First-principles data

EV93 gives the point defect V(Au)× (4-fold site) in tetragonal Ba₂MgAu₃Zn₄ [P4̄m2, #115] (periodic cell with 30 atoms) a density of states N(E) averaged over approximately E_F ± 0.4 eV of 0.550 states/eV per atom.
r²SCAN+SOC gives the (100) tetragonal YCu₂Ga₂ surface [P4/nmm, #129] (slab thickness = 8.1 Å) a surface energy σ of 1.4 J m-2.
DFT-LDA gives a film with its surfaces parallel to the (101̄1) planes of MgZr₂ (~14 Å thick, outermost Mg replaced by In) a workfunction of 4.1 eV.
HSE predicts that the point defect V(Te)× (site 1 of 2) in triclinic ordered Sc₃SiTe₁.₅Se₀.₅ [P1̄, #2] (periodic cell with 36 atoms) has a density of states N(E) averaged over approximately E_F ± 0.4 eV of 0.321 states/eV per atom.